First-principles data

Formula	Symmetry	Theory	Strongest infrared line [cm-1]	Strongest infrared line's intensity [km/mol]	Total infrared intensity [km/mol]	Highest polar longitudinal frequency [cm-1]	experimental value
KNaEuTaO5	P4/nmm	r2SCAN and HSE06	331	1902	5436	849	-
Li3RhH4	Cmcm	r²SCAN	1565	1960	6038	1903	-
C9H17NO6	P21	r2SCAN+rVV10 and r2SCAN	1845	1991	16895	3607	-
BiMnO(AsO4)	P-1	r2SCAN+U and HSE06	763	1047	5729	870	-
RbBSe3	P21/c	r2SCAN+rVV10 and r2SCAN	539	380	685	664	-
strontium cobalt fluoride SrCoF4	I41/a	r2SCAN+U and HSE06	421	481	1296	511	-
MgAl2O4	Cmcm	r²SCAN	459	1151	5403	872	-
magnesium scandium hafnium oxide MgSc2HfO6	R3	r²SCAN	422	2124	10144	726	-
BiNbO4 (bismuth niobate)	C2/c	r²SCAN	525	2144	9630	790	-
PtB2S4O16	P-1	r2SCAN+rVV10 and r2SCAN	978	4638	18101	1426	-
Sr2Al2GeO7	P21	r²SCAN	801	919	6688	903	-
PbC2O4 (lead oxalate)	P-1	r2SCAN+rVV10 and r2SCAN	1605	2004	4764	1703	-
AlTa(PO4)2(SO4)	Cc	r²SCAN	873	2830	19385	1362	-
magnesium cobalt oxide Mg5CoO6	C2/m	r2SCAN+U and HSE06	397	2139	7174	700	-
Ca2MnO4 (dicalcium manganate)	Cmce	r2SCAN+U and HSE06	412	1717	8978	826	-
TiNbO4	I41md	PBEsol+U	312	2894	10724	793	-
strontium platinum sulfide SrPt2S4	P21/m	r²SCAN	469	142	768	475	-
KCoP3O9	P-6c2	r2SCAN+U and HSE06	1242	2313	9381	1343	-
calcium hafnium oxide Ca4Hf4O11	Pm	r²SCAN	247	3292	23423	791	-
calcium scandium rhodium oxide Ca3ScRhO6	R-3c	r²SCAN	400	1637	7930	681	-
thallium erbium selenide TlErSe2	R-3m	r2SCAN+rVV10 and r2SCAN	127	634	976	201	-
Ag2Al2Te3S	C2	r2SCAN+rVV10 and r2SCAN	405	711	2215	434	-
manganese tin sulfide MnSnS4	P2/m	r2SCAN+rVV10 and PBEsol+U	248	1238	2679	361	-
15R-SiC	R3m	r²SCAN	800	1691	2590	978	SiC (β, F-43m): zone-centre LO phonon = 970 cm⁻¹